Simulation summary

We ran optB88-vdW on Ti3Mo2 (R-3m) (+2% biaxial strain in the (0001) plane, other dimensions held) and found that its density of electronic states g(E) within roughly 0.2 eV on either side of the Fermi level is 1.346 states/eV per atom, its strain energy per atom is 13.68 meV per atom and its ⟨σ_∥⟩ (tension positive) is 6.681 GPa.
We ran DFT-PBEsol on CdScLaMg (#216) and found that its density of electronic states g(E) within roughly 0.2 eV on either side of the Fermi level is 1.220 states/eV per atom, its average band velocity magnitude at E_F is 2.470 10⁵ m/s, its Voigt–Reuss–Hill shear modulus is 21.61 GPa, its Young's modulus E in the Hill approximation is 56.84 GPa, its elastic constant C11 is 62.72 GPa and its elastic constant C12 is 45.50 GPa.
We ran revTPSS on NiCo2SiGe (P-6m2) (at 3 GPa) and found that its density of electronic states g(E) within roughly 0.2 eV on either side of the Fermi level is 0.860 states/eV per atom.
We ran DFT-PBEsol on AgTi (#51) (+2.4% equibiaxial strain in (010), other strain components zero) and found that its density of electronic states g(E) within roughly 0.2 eV on either side of the Fermi level is 1.231 states/eV per atom, its average band velocity magnitude at E_F is 2.944 10⁵ m/s, its spin polarization near the Fermi level is -6.15 %, its maximum site-projected spin moment is 0.201 Bohr magnetons and its ⟨σ_∥⟩ (tension positive) is 6.251 GPa.